Crystal	Symmetry	System	Theory	Remark	Electron affinity [eV]	experiment
Ge2BiSbTe5	Cm	(010)-oriented surface, slab thickness = 9.3 Å	DFT-HSE06	doubtful: the k-mesh, or the interpolation on it, may be too coarse	4.57	-
WMoS2Se2	Cm	sheet, 1 layer	r²SCAN+D3(BJ)	-	4.05	-
HfZrO4	Pmmn	(010)-oriented surface, slab thickness = 8.9 Å	DFT-PBEsol	-	2.07	-
2H-SnS2	P-3m1	sheet, 2 layers thick	optB88-vdW	-	5.81	SnS2 (P-3m1): electron affinity = 4.16 eV (single crystal, 300 K, slight surface contamination, possible band bending, XPS and IPES)
LuN	Fm-3m	(001) surface, 4.7 Å film	PBE+rVV10L	-	2.36	-
ZrO2	-	(001) film, ~8 Å thick, outermost Zr replaced by Hf	DFT-PBE	-	2.28	-
antifluorite Li2S	Fm-3m	(110)-oriented surface, slab thickness = 10.1 Å	HSE06@PBE	-	1.72	-
CdZn4S5	R3m	(11-20)-oriented surface, slab thickness = 7.7 Å	DFT-PBE	-	3.30	-